compound, case, functional, quadrupole coupling eQVzz/h of ⁶⁷Zn [MHz], net spin on the atom (in its Voronoi cell) [electrons]
wurtzite ZnO, "zinc–oxygen divacancy, charge +1, spin 1/2, about C1 symmetry, nucleus: Zn with 4 O at 1.93 to 1.99 Å, 1.99 Å from the atom with the most spin", DD-PBE0 on HSE06 geometries, 15.2, 0.007